Computed values

Compound & Symmetry & System & Functional & Result \\
\hline
NbRh2Pd & P4/mmm, no. 123 & - & DFT-r2SCAN & ħω_p (intraband, unscreened) 4.78 eV; minimum unscreened ħω_p over polarizations 4.64 eV; lowest plasmon excitation energy 9.49 eV; absorptance averaged over the solar spectrum in the opaque limit 36 %; visible transmittance T_vis at a film thickness of 10 nm 8 %; width of the hyperbolic region 0.00 eV \\
AgCrZrS4 & Imma, no. 74 & - & DFT-r2SCAN & bulk modulus B 80 GPa \\
C12H24Br2FeN24O6 & P-1, no. 2 & Mössbauer signal from 57Fe nuclei & r2SCAN+rVV10 & Fe isomer shift relative to α-Fe 0.43 mm/s; ΔEQ(Fe) 0.69 mm/s; zz component of the Fe electric-field-gradient tensor in its principal axis system 3.97 ×10²¹ V/m²; asymmetry parameter η of the Fe EFG tensor 0.54 \\
CsTlNiF6 & Imma, no. 74 & - & r2SCAN+U & electron band mass 0.87 m₀ \\
Ra2NbVO6 & I4/mmm, no. 139 & - & r2SCAN+U & hole eff. mass (ab plane) 6.3 m₀; effective mass of holes in the c direction 5.7 m₀ \\
CsTl5Br6 & C2/m, no. 12 & - & r2SCAN+rVV10 & average net Bader charge per Cs atom 0.83 e; average net Bader charge per Tl atom 0.67 e; average net Bader charge per Br atom -0.70 e \\
C12H11ClO & Cc, no. 9 & - & r2SCAN+rVV10 & ⟨V_Bader⟩(C) 9.4 Å3; ⟨V_Bader⟩(H) 6.3 Å3; ⟨V_Bader⟩(O) 18.1 Å3; ⟨V_Bader⟩(Cl) 29.3 Å3 \\
LiBH4 & Ama2 & - & DFT-r2SCAN & average net Bader charge per Li atom 0.91 e; average net Bader charge per B atom 1.78 e; average net Bader charge per H atom -0.67 e \\